When Co2Al3Ni3 (Pm) is calculated with PET-OMat-S (machine-learned potential), the shear modulus (Hill average) is 61.12 GPa, the Young's modulus (Hill average) is 162.6 GPa, the Poisson's ratio (Hill average) is 0.330, the longitudinal speed of sound in a polycrystal is 6.039 km/s, the transverse speed of sound in a polycrystal is 3.040 km/s and the elastic Debye temperature is 446.2 K.
We ran WC on NiPt3Si8 (Pm-3m) and found that its reflectance at 589 nm is 43.71 %, its refractive index at 193 nm is 2.171 and its extinction coefficient at 193 nm is 2.255.